Task: estimate the DFT (PBEsol) result for Cd2SeTe (P3m1) (+1.6% biaxial strain in the (0001) plane).
Answer: strain energy per atom 3.501 meV per atom and mean in-plane stress (negative in compression) 1.200 GPa

Task: estimate the PET-MAD-S 1.6 (machine-learned potential) result for double perovskite AgCs2AsCl6 (Fm-3m) (uniaxial strain ε = +2.4% along [001]).
Answer: strain energy per atom 1.662 meV per atom and uniaxial stress σ (positive in tension) 0.763 GPa